Computed values

Formula	Space group	System	Method	Defect formation energy [eV]
SrLa3Au4	P4/mmm, No. 123	neutral La vacancy defect (site 3 of 3), 32 atoms per supercell, pure elements as reference	PET-OMat-S (machine-learned potential)	1.55